{"formula": "AlZrGe", "sg": "Cmcm", "xc": "r2SCAN", "dNN(Al–Al) [angstrom]": 2.74, "Zr–Ge nearest-neighbor distance [angstrom]": 2.75}
{"formula": "MgNbFe4", "sg": "F-43m", "xc": "r2SCAN", "logarithmic volume derivative of the magnetic moment": 1.25, "B [GPa]": 142}
{"formula": "InZn3Ag4La2", "sg": "P-4m2", "xc": "r2SCAN", "ratio of absorption cross-section to particle volume for a small sphere suspended in water at wavelengths of 400 to 700 nm [μm²/μm³]": 27, "ratio of absorption cross-section to particle volume for a small sphere suspended in water at wavelengths of 700 to 1350 nm [μm²/μm³]": 4.8}
{"formula": "Ag3PdCa6", "sg": "P21/m", "xc": "r2SCAN", "volume per atom [Å^3/atom]": 29.6}
{"formula": "Sn3FeHf5", "sg": "P63/mcm", "xc": "r2SCAN", "Hf 5d electron count per atom (filled states)": 3.2, "normalized first moment of the occupied Hf 5d projected density of states about EF [eV]": -1.96, "Fe 3d electron count per atom (filled states)": 6.7, "normalized first moment of the occupied Fe 3d projected density of states about EF [eV]": -2.19, "Sn 5s electron count per atom (filled states)": 1.3, "normalized first moment of the occupied Sn 5s projected density of states about EF [eV]": -8.09}
{"formula": "Sn2Ca", "sg": "Cmmm", "xc": "r2SCAN", "maximum ρλ over the transport axes [×10⁻¹⁶ Ω m²]": 21.3}
{"formula": "C5HF4N", "sg": "Pnma", "xc": "r2SCAN+rVV10", "average Bader charge of C [e]": 0.77, "average Bader charge of H [e]": 0.16, "average Bader charge of N [e]": -1.33, "average Bader charge of F [e]": -0.68}
{"formula": "Mg4YSr3", "sg": "P4/mmm", "xc": "r2SCAN", "average yttrium spin moment with its induced spin polarisation included [μ_B]": 0.24}
{"formula": "Co5Fe", "sg": "P-1", "xc": "r2SCAN", "maximum ρλ over the transport axes [×10⁻¹⁶ Ω m²]": 7.97, "charge-current spin polarization Pj [%]": 52}
{"formula": "Tc2HgSrO8", "sg": "P-3m1", "xc": "HSE06", "computed band-gap energy [eV]": 2.37}
{"formula": "VZnP2O7", "sg": "P-1", "xc": "r2SCAN+U", "second-order elastic constant C11 [GPa]": 206, "second-order elastic constant C12 [GPa]": 108, "second-order elastic constant C13 [GPa]": 112, "second-order elastic constant C22 [GPa]": 244, "second-order elastic constant C23 [GPa]": 64.4, "second-order elastic constant C33 [GPa]": 173}
{"formula": "Bi2Ba3O", "sg": "Pbam", "xc": "r2SCAN+rVV10", "heat of formation [eV per atom]": -1.69}